Computed values

O vacancy near the amorphous Al2O3/amorphous SiO2 interface, 5.2 Å deep in a-Al2O3, measured from interface 1 by TASK (remark: one site in one model; includes a wider rearrangement of the stack; the carrier is trapped on other atoms nearby; a lower structure may be missing; the same calculation in HSE06 missed its lab check) → transition level above valence band of amorphous Al2O3 (+2/0) 4.00 eV
interstitial hydrogen near the interface of an Al2O3 layer on In-terminated InP(001), 1.5 Å into the InP from interface 2, the lower cation-terminated (001) face of InP against Al2O3, bonded to 1 P at charge +1, bonded to 2 In at charge -1 by HSE06 (remark: one site in one model; one charge is only metastable; this method missed its lab check) → transition level above valence band of amorphous Al2O3 (+1/-1) 2.96 eV, transition level below conduction band of amorphous Al2O3 (+1/-1) 2.48 eV, transition level above valence band of InP (0/-1) 1.55 eV, transition level below conduction band of InP (0/-1) -0.23 eV, transition level above valence band of amorphous Al2O3 (0/-1) 2.85 eV, transition level below conduction band of amorphous Al2O3 (0/-1) 2.59 eV